First-principles data

WMo2 (#164), +3% uniaxial strain along [0001] by r²SCAN -> theoretical E_gap 0.00 eV
EuLu2Se4 (#62) by PBE+U -> length of lattice vector a 12.49 Å, b lattice parameter 4.075 Å, unit-cell edge length c 14.75 Å